| crystal | space group | case | theory | remark | result |
|---|---|---|---|---|---|
| rutile GeO2 | P42/mnm | oxygen vacancy complexed with chlorine replacing oxygen, in the lowest form on its migration path | r²SCAN | the pair may not be bound; a rival form or path lies close; not checked against measurements | lowest principal value of the elastic dipole (positive if it expands the crystal) (charge +3, Fermi level at the valence band top) 20.0 eV; middle principal value of the elastic dipole (positive if it expands the crystal) (charge +3, Fermi level at the valence band top) 26.4 eV; highest principal value of the elastic dipole (positive if it expands the crystal) (charge +3, Fermi level at the valence band top) 28.0 eV |
| H abstraction step Mo(N(CH3)2)4* → Mo(CH3NCH2)(N(CH3)2)3* + H* on molybdenum(321) at a NH precoverage of 10.8 nm⁻² | - | 1.67 nm² cell | harmonic transition-state theory on RPBE//rev-vdW-DF2 | may be too fast, as any rise to the separated fragments isn't counted | log10 of the reaction probability per collision from the gas (300 °C, if the layer doesn't block it) -20.8 |
| interstitial H near the Ge(110)/GeO2 interface | - | 5.6 Å into the amorphous GeO2 from interface 2, bonded to 1 O at charge +1, bonded to 1 O at charge -1 | HSE06 | one site in one model; shallow levels aren't counted; its rebonding leaves an atom further out short of a bond; the H stays a proton, with its electrons on the stack's own atoms | stable charge with the Fermi level at the VBM of Ge 1 e; stable charge with the Fermi level at the CBM of Ge -1 e |
| Si(111), with one H on each top Si atom, then modified (H replaced by I: 5.2 per nm²) | - | recoil ejection of I from the surface, kick along the outward normal to the I atom, which has 1 I-Si bond to the surface and is outermost, 1.15 nm² cell at 0 K, one trajectory after a recoil of 3.7 eV | r²SCAN molecular dynamics | - | force pulling the I back (at 22.79 fs) 1.86 eV/Å; force pulling the I back (at 49.19 fs) 1.88 eV/Å; force pulling the I back (at 79.99 fs) 1.65 eV/Å; force pulling the I back (at 123.99 fs) 0.68 eV/Å; force pulling the I back (at 183.39 fs) 0.16 eV/Å |
| a-InZnO (In:Zn = 1:2) | - | Zn atom (with a share of the trapped electrons; neighbours O at 1.99, 2.00 and 2.02 Å; nearest metal Zn at 2.48 Å; 1.78 Å from the defect) at an O vacancy (charge 0; the missing O was bonded to 4 Zn; nearest metals Zn at 1.6 Å, Zn at 1.7 Å, Zn at 1.8 Å, Zn at 2.4 Å and Zn at 3.4 Å) | HSE06 on r²SCAN geometries | such values missed their lab check; a learned potential made the glass; the sign means little, as η is near 1 | quadrupole coupling C_Q of ⁶⁷Zn -5.8 MHz; field-gradient asymmetry η 0.93 |
| intermediate complex in the ligand exchange PtH3F3 + SiH4 → PtH4F2 + SiH3F in the gas phase | - | triplet, whose only reacting bonds are the old Pt-F and the new Si-F | ωB97X-D3(BJ) | - | total Hirshfeld charge on the first reactant's atoms -0.22 e; net spin population on the first reactant's atoms 1.02 |
| interstitial H in non-crystalline In-Sb oxide of metal ratio In:Sb = 5:1 | - | - | r²SCAN | a learned potential made the glass; not checked against measurements; in r2SCAN it would probably ionise first at some sites | standard deviation over sites of the lowest single-hop barrier (charge -1, H moves among the metals) 0.10 eV |
| Mo3Si | Pm-3n | potassium impurity atoms dissolved, rich limits set by the pure elements or spontaneous vacancies, ignoring other compounds | r²SCAN | this method missed its lab check | equilibrium activation energy of diffusion by Mo vacancies, from its most stable site (Mo-rich) 4.18 eV; equilibrium activation energy of diffusion by Mo vacancies, from its most stable site (Si-rich) 3.74 eV |
| m-HfO2(-111) surface, adsorbate-free | - | reaction N2H4 → NHNH2* + H* (dissociative adsorption), 1.31 nm² cell | r²SCAN+rVV10 | - | length of the new H-O bond in the product 1.06 Å; length of the new N-Hf bond in the product 2.25 Å |
| SiC | F-43m | interstitial Si at the C core of the Lomer edge dislocation, Burgers vector 1/2⟨110⟩, line along ⟨110⟩, glide plane (001), core structure: 5/7 ring, one defect per 12.3 Å of line | r²SCAN | an electronic state is unsure; the crystal between the cell's cores is strongly sheared | distance of its best site from the core's centre (charge 0) 0.8 Å; excess Voronoi volume of its best site in the clean core (charge 0) 5.5 % |
| gas-phase dissociation MnCp(C2H4)(CO)2 → MnCp(C2H4)(CO) + CO | - | - | ωB97M-V//ωB97X-D3(BJ) | not checked against measurements; the double hybrid and the other functionals disagree; a ground state's spin is unsure | bond dissociation energy at 0 K 1.30 eV |
| reaction RuO(dmpd)* → RuO* + dmpd* on Ru(0001) | - | dmpd: 2,4-dimethylpentadienyl | rev-vdW-DF2 | this method missed its lab check; close to its periodic image, so may depend on the cell's size; the barrier may be far too high, as the path may not begin at the reactant's lowest pose; the saddle is mainly another motion than the bond's breaking | activation barrier from the adsorbed reactant 0.84 eV |
| amorphous SiO2 surface with a coverage of 4.1 OH/nm² | - | etch step (*O)Si(OH)3 + H2O(g) + H2O(g) → *OH + H2O(g) + Si(OH)4(g) (H2O breaking the last Si-O back bond, with a second H2O as the proton's relay; once the site has reacted with 2 H2O), at the Si that starts bonded to O at 1.62, O at 1.63, O at 1.63 and O at 1.63 Å, whose 1.63 Å bond breaks, 1.45 nm² cell | HSE06-D3(BJ)//r²SCAN+rVV10 | one patch of a glass that a learned potential made; one site of one small amorphous model; the surface is metastable, as it has a lower form | calculated gap of the thin slab with its surface states (before the step) 7.37 eV; highest occupied level of the slab (before the step, relative to vacuum) -8.79 eV; lowest unoccupied level of the slab (before the step, relative to vacuum) -1.41 eV; calculated gap of the thin slab with its surface states (after the step, with any gaseous product gone) 7.35 eV; highest occupied level of the slab (after the step, with any gaseous product gone, relative to vacuum) -8.91 eV; lowest unoccupied level of the slab (after the step, with any gaseous product gone, relative to vacuum) -1.56 eV |
| the reaction AlH(CH3)2* → Al(CH3)2* + H* on Al-terminated Al3Ti(110) precovered with 10.0 Cl per nm² | - | 1.4 nm² cell | optB88-vdW//rev-vdW-DF2 | the same calculation in rev-vdW-DF2 missed its lab check on clean surfaces' barriers; the surface itself rearranges; the layer rearranges into a lower form than its reference; an adsorbed state may be short-lived; the layer has a lower arrangement that the search missed; the barrier may be far too high, as the path may not begin at the reactant's lowest pose; the saddle has no imaginary mode on a rigid slab; may include a further rebuilding of the surface | reverse activation barrier from the separately adsorbed products 0.80 eV |
| post-reactive complex for Ta(CH3)3Br2 + Al(CH3)3 → Ta(CH3)4Br + Al(CH3)2Br (ligand exchange, gas phase) | - | singlet | ωB97X-D3(BJ) | - | Al-Br distance (bond that the reaction forms) 2.43 Å; Al-Br Mayer bond order (bond that the reaction forms) 0.65 |
| GeS2 in the amorphous state | - | reaction S-S + HCl → S-Cl + H-S of one molecule with one S-S bond, at one 2.06 Å bond picked as typical, with the attacked S bonded to 1 S and 1 Ge, and the leaving S to 1 S and 1 Ge at an angle of 94° to the bond | transition-state theory on r²SCAN+rVV10 | not checked against measurements; a learned potential made the glass; no tunnelling or back reaction | log10 of the prefactor in s⁻¹ (including the zero-point term, 25 °C) 11.7; log10 of the rate constant in s⁻¹ (once the molecule is beside the bond, 400 °C) -2.9; log10 of the rate per bond in s⁻¹ (in equilibrium with the gas at 1 bar, 400 °C) -6.7; log10 of the prefactor in s⁻¹ (including the zero-point term, 400 °C) 11.8; log10 of the rate constant in s⁻¹ (once the molecule is beside the bond, 900 °C) 3.4; log10 of the rate per bond in s⁻¹ (in equilibrium with the gas at 1 bar, 900 °C) -1.2 |